Simulation summary

Compound & Symmetry & Case & Functional & Remark & Result \\
\hline
Ca4Mg (110) & P-421c & 5.0 Å film & MEAM (force field) & - & surface energy γ 0.41 J m⁻² \\
Nb8Ru & - & (101) film, about 9 Å thick ({310} on the underlying cubic axes) & PBEsol & - & density of states within about 0.2 eV of the Fermi energy 1.022 states/eV per atom \\
ScTe & Fm-3m & - & LDA & - & density of states within about 0.4 eV of the Fermi energy 0.853 states/eV per atom \\
Y3TaO7 & Cmcm & Hf replacing Y (Hf_Y) (8-fold site), 1 in 12 & MS1 & - & computed largest eigenvalue gap in the neighborhood of the Fermi level 2.968 eV; computed energy gap between occupied and unoccupied states 0.583 eV \\
AgInTiS3 (010) & Cmcm & 22.7 Å film & HSE06 & doubtful: it includes the strain energy of another functional's geometry & surface energy γ 0.35 J m⁻² \\
Cd3S2Te (010) & Fdd2 & 12.8 Å film & r2SCAN & - & IP 5.95 eV \\
Nb10FeCo & I4/mmm & - & r2SCAN & - & magnetization M 0.13 μB per atom \\
alpha-MoB2 (11-20) & - & 4.5 Å film & optB86b-vdW & - & WF 5.38 eV \\
Mg3PtAu2 (101) & P4/mmm & 6.0 Å film & PBEsol & - & surface energy γ 1.30 J m⁻² \\
Sc3Zn2Ga & P-3m1 & Zr substituting for Sc (8-fold site), 1 in 18 & OFR2 & doubtful: it includes the strain energy of another functional's geometry & energy of substitution 0.25 eV \\
Ag3SbF12 & P-1 & neutral F vacancy (site 1 of 6), 32-atom cell, from the pure elements & r2SCAN+D3(BJ) & - & energy of formation 1.62 eV \\
TiTa2W8 & C2/m & - & HSE06 & doubtful: it includes the strain energy of another functional's geometry & E_f -0.06 eV atom⁻¹ \\